Calculated properties

Within BLYP, Co3Ge2 (space group R-3m, #166) is found to have a density of states within about 0.2 eV of the Fermi level of 1.045 states/eV per atom, a spin polarisation near the Fermi level of -39.33 % and a largest spin moment on one atom of 0.291 μB.
Within HSE06, Mn2Fe5Pd (space group P4mm) is found to have a density of states within about 0.2 eV of the Fermi level of 0.457 states/eV per atom, a spin polarisation near the Fermi level of -62.08 % and a largest spin moment on one atom of 3.793 μB.
Within r²SCAN, Sr2IrPt3In4 (space group P-4m2) (at 3 GPa) is found to have a density of states within about 0.2 eV of the Fermi level of 0.452 states/eV per atom.
Within GGA-PBEsol, CoPtRu2Al4 (space group P4mm) (on the lattice of CoPtNi2Al4) is found to have a density of states within about 0.2 eV of the Fermi level of 0.490 states/eV per atom.
Within r²SCAN, Y3Ru2Zn4 (space group C2/m, #12) is found to have a density of states within about 0.2 eV of the Fermi level of 0.575 states/eV per atom, a shear modulus (Hill average) of 26.14 GPa, a Young's modulus (Hill average) of 70.28 GPa, a Poisson's ratio (Hill average) of 0.344, a longitudinal speed of sound in a polycrystal of 3.981 km/s and a transverse speed of sound in a polycrystal of 1.941 km/s.
Within HISS, CoSn4 (space group Ccce) (on the lattice of AuSn4) is found to have a density of states within about 0.2 eV of the Fermi level of 0.456 states/eV per atom.
Co2NiAg3 (space group P3m1, #156) was studied in GGA-PBEsol, where its density of states within about 0.2 eV of the Fermi level equals 1.007 states/eV per atom, its spin polarisation near the Fermi level equals -68.66 %, its largest spin moment on one atom equals 1.763 μB and its orbital moment of the most magnetic element equals 0.103 μB.
Fe (iron) (space group Fm-3m, #225) was studied in LDA, where its density of states within about 0.2 eV of the Fermi level equals 1.522 states/eV per atom, its mean Fermi velocity equals 3.957 10⁵ m/s and its largest spin moment on one atom equals 0.052 μB. In the lab, Fe (fcc, Fm-3m) shows an ordered moment of 0.7 μB (for Fe, metastable fcc phase).
Within LDA, VSe2 (vanadium diselenide) (space group R3m, #160) is found to have a density of states within about 0.2 eV of the Fermi level of 0.750 states/eV per atom, a spin polarisation near the Fermi level of -19.45 % and a largest spin moment on one atom of 0.772 μB.
Within SCAN, NiAs-type zirconium monotelluride is found to have a density of states within about 0.2 eV of the Fermi level of 0.313 states/eV per atom and an energy relative to the P-6m2 structure of 75.58 meV/atom.
WV2S2Se4 (space group P3m1, #156) was studied in GGA-PBEsol, where its density of states within about 0.2 eV of the Fermi level equals 0.325 states/eV per atom, its spin polarisation near the Fermi level equals -5.96 % and its largest spin moment on one atom equals 0.750 μB.
Within revTPSS, TiNiGe (space group P-62m) (+1.6% biaxial strain in the (10-10) plane) is found to have a density of states within about 0.2 eV of the Fermi level of 0.680 states/eV per atom.
Within GGA-PBEsol, Ta7Ni (space group I4/mmm, #139) (under 3 GPa) is found to have a density of states within about 0.2 eV of the Fermi level of 0.723 states/eV per atom.
Within AM05, InAl2N2As (space group P3m1) is found to have a density of states within about 0.2 eV of the Fermi level of 0.110 states/eV per atom.
Within WC, Mo2Al3 (space group I4/mmm, #139) (biaxial ε∥ = +2.4%, (001) plane) is found to have a density of states within about 0.2 eV of the Fermi level of 0.513 states/eV per atom.
Lu2IrCo (space group P4/mmm, #123) (under 10 GPa) was studied in HSE06, where its density of states within about 0.2 eV of the Fermi level equals 0.272 states/eV per atom, its spin polarisation near the Fermi level equals 6.33 % and its largest spin moment on one atom equals 1.503 μB.